DFT results

Compound, Symmetry, Case, Functional, Calculated energy band gap [eV]
CuNi₂Ti, "Pmmn, orthorhombic", "(001)-oriented surface, 4.4 Å slab", HSE06, 0.00
BiGa₂O₈Sb, "Cmmm, orthorhombic", "(010)-oriented surface, 10.0 Å slab", PBEsol, 0.47
MoNbW₂, "Immm, orthorhombic", "(010)-oriented surface, 9.0 Å slab", HISS, 0.00
GeTaTi₂, "P4/mmm, tetragonal", -, r2SCAN, 0.00
RuSiTi, "Pnma, orthorhombic", "(100)-oriented surface, 12.1 Å slab", HISS, 0.00
N₂Zr₃, "R3m, rhombohedral", -, HSE06, 0.00
C₆Ti₃V₂Zr, "C2/m, monoclinic", -, BLYP, 0.00
layered LiMoO₂, "R3̄m, rhombohedral", -, vdW-DF, 0.00